DFT results

PBEsol on HSE06 geometries predicts that the silicon-carbon pair (SiHf–CO) in m-HfO2 (charge +1, spin 1/2, on the O site with 4 Hf at a mean 2.20 Å, about C1 symmetry, nucleus: Hf with 7 O at 2.02 to 2.30 Å, 3.19 Å from the atom with the most spin) (remark: this charge is never the stable one; the isotropic part lacks core polarization) has an isotropic ¹⁷⁷Hf hyperfine coupling a of 17.9 MHz and an axial ¹⁷⁷Hf hyperfine coupling b (A∥ = a + 2b) of 1.38 MHz.